First-principles data

AuPt₂B₂ (I4/mmm, #139)
functional: r2SCAN meta-GGA
unscreened plasma energy of free electrons: 6.03 eV
least unscreened plasma energy over polarisations: 4.05 eV
lowest plasmon: 11.14 eV
sunlight absorbed by an opaque piece: 47 %
daylight through a 10 nm film: 27 %
width of hyperbolic range: 0.33 eV

MgScGe₂ (P4/mmm, #123)
functional: r2SCAN meta-GGA
unscreened plasma energy of free electrons: 7.10 eV
least unscreened plasma energy over polarisations: 5.75 eV
lowest plasmon: 15.56 eV
plasmonic quality −ε1/ε2 at 633 nm: 0.66
sunlight absorbed by an opaque piece: 29 %
daylight through a 10 nm film: 26 %

AlCu₄Ti (Cmmm, #65)
functional: r2SCAN meta-GGA
unscreened plasma energy of free electrons: 3.70 eV
least unscreened plasma energy over polarisations: 3.09 eV
lowest plasmon: 14.68 eV
sunlight absorbed by an opaque piece: 46 %
daylight through a 10 nm film: 22 %
width of hyperbolic range: 0.00 eV

NbTaCSe₂ (P3m1, #156)
functional: r2SCAN+rVV10
unscreened plasma energy of free electrons: 3.15 eV
least unscreened plasma energy over polarisations: 0.76 eV
lowest plasmon: 21.82 eV
sunlight absorbed by an opaque piece: 52 %
daylight through a 10 nm film: 42 %
width of hyperbolic range: 0.00 eV

In₂Pd₈S (Immm, #71)
functional: r2SCAN meta-GGA
unscreened plasma energy of free electrons: 3.88 eV
least unscreened plasma energy over polarisations: 3.36 eV
plasmonic quality −ε1/ε2 at 633 nm: 0.22
sunlight absorbed by an opaque piece: 41 %
daylight through a 10 nm film: 26 %
width of hyperbolic range: 0.00 eV

FeLa₃ (P-1, #2)
functional: r2SCAN meta-GGA
unscreened plasma energy of free electrons: 2.22 eV
least unscreened plasma energy over polarisations: 1.91 eV
lowest plasmon: 10.13 eV
plasmonic quality −ε1/ε2 at 633 nm: 0.04
sunlight absorbed by an opaque piece: 42 %
daylight through a 10 nm film: 21 %

PdZrMg₂ (Cmcm, #63)
functional: r2SCAN meta-GGA
unscreened plasma energy of free electrons: 3.17 eV
least unscreened plasma energy over polarisations: 2.73 eV
lowest plasmon: 12.98 eV
plasmonic quality −ε1/ε2 at 633 nm: 0.50
sunlight absorbed by an opaque piece: 38 %
daylight through a 10 nm film: 28 %

Ir₅Mo₃ (Amm2, #38)
functional: r2SCAN meta-GGA
unscreened plasma energy of free electrons: 4.31 eV
least unscreened plasma energy over polarisations: 4.07 eV
sunlight absorbed by an opaque piece: 36 %
daylight through a 10 nm film: 10 %
width of hyperbolic range: 0.00 eV
mean interband ε2 from 800 to 2500 nm: 58